Task: estimate the LAK on r²SCAN geometries result for hexagonal ZnO (P63mc) with P substituting for 2.78% of the Zn atoms (1.2×10²¹ cm⁻³) (periodic charge-neutral dopants, lattice of the undoped crystal from r2SCAN, site point group m, no spin-orbit coupling) (remark: not checked against measurements; another form is close in energy, and other methods may prefer it).
Answer: Fermi level relative to the conduction band minimum 0.953 eV